DFT results

Crystal	Space group	Case	Method	Closest P-Ni contact [Å]	Closest P-Al contact [Å]	Distance from P to the nearest ideal Al lattice site (vacant) [Å]	Distance from P to the nearest Ni vacancy [Å]
trigonal Ni-Al compound Ni$_{2}$Al$_{3}$	P$\bar{3}$m1	P interstitial migration, at rest P takes a site of Al and pushes that atom out, at the highest saddle for diffusion in three dimensions, P next to 4 Ni and 5 Al, host Al/Ni displaced off the lattice sites	DFT (r2SCAN)	2.28	2.49	0.21	2.3